optB88-vdW//rev-vdW-DF2 gives the reaction RuO(tmm)* → Ru(tmm)* + O* on Ru(0001) (tmm: trimethylenemethane) (remark: the same calculation in rev-vdW-DF2 missed its lab check; the saddle has no imaginary mode on a rigid slab) an activation energy from the adsorbed reactant of 0.39 eV. transition-state theory on HSE06-D3(BJ)//r2SCAN+rVV10 with a CCSD(T) cluster correction predicts that the etch step (*Si)2(*SiH)CH + HCl(g) → (*Si)2CH2 + *SiHCl (HCl breaking the C-Si dimer bond; C in place of the reacting Si atom) on Si(100)-2×1 with the dangling bond of every dimer atom saturated by one H (1.18 nm² cell) (remark: r2SCAN+rVV10 missed its lab check on barriers) has a log₁₀[r(1 Torr, 25 °C)/s⁻¹] for reaction from the gas phase (r per free site) of -26.0, a log₁₀[r(1 Torr, 250 °C)/s⁻¹] for reaction from the gas phase (r per free site) of -13.5, a log₁₀[r(1 Torr, 600 °C)/s⁻¹] for reaction from the gas phase (r per free site) of -6.7, a base-10 logarithm of the first-order rate constant in s⁻¹ for reaction of the adsorbed reactant at 25 °C of -20.8, a base-10 logarithm of the first-order rate constant in s⁻¹ for reaction of the adsorbed reactant at 250 °C of -6.7 and a base-10 logarithm of the first-order rate constant in s⁻¹ for reaction of the adsorbed reactant at 600 °C of 0.8. PBEsol gives the band of the C-C stretch of CH bonded to two C and Hf (the higher in wavenumber of 2 such; 2 modes per cell) at the reacting site after the step O-Hf(C5H5)(NMe2)2* → O-HfH(C5H5)(NMe2)* + MeN=CH2 (earlier: HfCp(NMe2)3 binds at O-H and loses NMe2 as HNMe2) on α-cristobalite SiO2(101) surface with 4.9 single silanol groups per nm² (1.6 nm² cell) (remark: not checked against measurements; the product may have lower forms; rough, from few k-points) an infrared band strength per cell, summed over the two in-plane axes of 1.0 km/mol. r²SCAN predicts that Ta-doped β-Ga2O3 (C2/m, 4.17% of Ga sites substituted, 1.6×10²¹ cm⁻³) (periodic array of neutral dopants, site beside 6 O, at the undoped r2SCAN lattice, no spin-orbit coupling) (remark: the same calculation in HSE06 missed its lab check) has a calculated Δ(EC − EV) on doping for the host-like band edges of 0.090 eV.